{"compound": "Ge4S3Se", "space_group": "P-1", "system": "C-on-S substitution, alloy with ordered site occupancy, 2i crystallographic site with 3 adjacent germanium atoms, 2.43 Å away on average", "method": "HSE06 hybrid DFT", "shortest C–S bond length, q = +4 [Å]": 1.76, "C dopant offset from the lattice site at q = +4 [Å]": 3.20, "shortest C–Ge bond length, q = 0 [Å]": 1.82, "C dopant offset from the lattice site at q = 0 [Å]": 0.52, "shortest C–Ge bond length, q = -1 [Å]": 1.98, "C dopant offset from the lattice site at q = -1 [Å]": 0.29}